Calculated properties

[HSE06 hybrid DFT] an O vacancy with 2 Al in place of 2 Hf beside it near the interface of amorphous HfO2 on amorphous In2O3, 2.0 Å into the amorphous HfO2 from interface 1 (remark: one site in one model): net spin moment (charge state 0) = 0.00 μB
[HSE06 hybrid DFT] an O vacancy with added NH near the interface of HfO2/SiO2 on Si(001), 0.1 Å into the amorphous SiO2 from interface 1, the upper (001) face of Si against SiO2 (remark: one site in one model): net spin moment (charge state 0) = 0.00 μB
[HSE06 hybrid DFT] a regular Si-Si bond with added F near the interface of SiO2 on Si(001) (model 2), 1.9 Å into the Si from interface 1 (remark: one site in one model): net spin moment (charge state +1) = 0.00 μB, length of the F atom's shortest bond, to Si (charge state +1) = 1.768 Å, intrinsic atomic orbital (IAO) charge of the F atom (charge state +1) = -0.46 e
[HSE06 hybrid DFT] an N vacancy near the interface of Si3N4 on the polar faces of GaN, 0.8 Å into the GaN from interface 2, the N face, (000-1), of GaN against Si3N4, at a site bonded to 3 Ga + 1 Si (remark: one site in one model): net spin moment (charge state 0) = 1 μB, shortest distance across the vacancy, Si-Ga (charge state 0) = 2.52 Å, largest Hirshfeld spin of one atom, on Ga (charge state 0) = 0.17 μB
[HSE06 hybrid DFT] normal C–C bond with one extra S close to the SiO2/4H-SiC interface on the polar faces (model 4), 1.1 Å from the SiO2/4H-SiC(0001) Si-face interface (interface 1), on the 4H-SiC side (remark: one site in one model): net spin moment (charge state -1) = 1 μB, length of the S atom's shortest bond, to C (charge state -1) = 1.755 Å, intrinsic atomic orbital (IAO) charge of the S atom (charge state -1) = -0.09 e, largest Hirshfeld spin of one atom, on S (charge state -1) = 0.41 μB
[r²SCAN+rVV10] one Br atom on freestanding graphene bearing a divacancy whose 4 pore-rim carbon atoms have been exchanged for O, at the top of the permeation barrier (remark: bonds of the sheet break open): net spin moment = 0.99 μB
[HSE06 hybrid DFT] defect complex of C_O and H near the interface of amorphous HfO2 on amorphous InGaZnO4, d_int = 6.1 Å (in a-InGaZnO4, from interface #1) (remark: one site in one model; the passivant doesn't stay bonded at the defect; its depth differs with its charge): net spin moment (charge state +7) = 0.00 μB
[HSE06 hybrid DFT] Al adatom at the S surface of suspended single-layer Janus 2H-WSSe (remark: such sites, shapes and spins missed their lab check): net spin moment (charge +1) = 0.0 μB, distance from the Al atom to its nearest neighbour, S (charge +1) = 2.68 Å, height of the Al atom above the sheet's outer atomic plane (charge +1) = 1.91 Å, Bader charge of the Al atom (charge +1) = 0.94 e, net spin moment (charge -1) = 0.0 μB, distance from the Al atom to its nearest neighbour, S (charge -1) = 2.56 Å